First-principles data

compound; symmetry; system; theory; remark; net magnetic moment [μB per atom]; measured
CoPd2Hf; P4/mmm, No. 123; -; LDA; -; 0.2; -
Mn2ScGe4; I4/mmm, No. 139; -; r2SCAN; -; 1.0; -
Al4AgCo2; R-3m, No. 166; ferromagnetic order; WC; -; 0.2; -
Mn3NP; Cmcm; spins alternating (100) planes; PBEsol; -; 0.0; -
anti-ThCr2Si2-type BiGd2O2; -; -2% (001) biaxial strain; r2SCAN; -; 2.8; -
Fe3Rh; Pmmn, No. 59; -; MS-B86bl; -; 2.0; Fe0.75Rh0.25 (alloy): saturation moment per atom 2.39 μB (0 K)
Cu2Sb-type AlMnGe; -; -; HISS; -; 1.1; saturation moment per atom 0.567 μB (Cu2Sb type, spontaneous moment)
hexagonal FeGe; P6/mmm; -; TM; -; 0.7; FeGe (B20, P213): saturation moment per atom 0.5 μB (bulk, field-saturated helimagnet)
Ni3Pd3Fe2; Pmmm, No. 47; -; HSE06; doubtful: it relaxed to a cell whose proportions differ from the given one's by over 8%; 1.3; -
Ni3Co3FeMn; Amm2, No. 38; -; PBEsol; -; 1.4; -
VCaS3; Pnma, No. 62; -; HSE06; -; 0.2; -
Nb2CoAl4; Cm; spins ferromagnetic; r2SCAN+rVV10; -; 0.2; -